Mo2SrO6 (space group P4/mmm) by r2SCAN => heat of formation -2.48 eV/atom
IrCu2O5 (space group C2/c) by r2SCAN => heat of formation -0.73 eV/atom